HCOOH* decomposition to COOH* + H* over Ir(111) in the presence of coadsorbed ethylcyclopentadienyl (EtCp) at 1.9 nm⁻², surface cell area 1.61 nm² by r2SCAN+rVV10//rev-vdW-DF2 (remark: the same calculation in rev-vdW-DF2 missed its lab check on clean surfaces' barriers) -> ETS − EIS, with the adsorbed reactant as initial state 0.42 eV, activation barrier for the back reaction starting from separately adsorbed products 1.30 eV
elementary step (CH3)2NNH2* → N(CH3)2* + NH2* on the Ru(0001) surface precovered by cyclohexa-1,3-diene (1.9 per nm²), 1.59 nm² cell, chd: 1,3-cyclohexadiene by rev-vdW-DF2 (remark: this method missed its lab check on clean surfaces' barriers) -> ETS − EIS, with the adsorbed reactant as initial state 0.28 eV